{"compound": "tetragonal CuGa3As2Se2(001)", "space_group": "P-4m2", "method": "r2SCAN meta-GGA", "remark": "may be polar", "surface energy [J/m²]": 1.0}
{"compound": "rhombohedral Sr6YAl(BO3)6", "space_group": "R-3", "method": "harmonic phonons in HSE06 (as a correction to r2SCAN's)", "root-mean-square displacement of Sr along one axis at 298 K by HSE06 [Å]": 0.086, "mean frequency of Sr's vibrations by HSE06 [cm⁻¹]": 133}
{"compound": "orthorhombic SnP4O12(110)", "space_group": "Pbcn", "method": "r2SCAN meta-GGA", "remark": "perhaps lowered by a distortion", "surface energy [J/m²]": 0.7}
{"compound": "tetragonal BaMgCl4", "space_group": "I41/a", "method": "r2SCAN+rVV10", "net magnetic moment [μB per atom]": 0.0}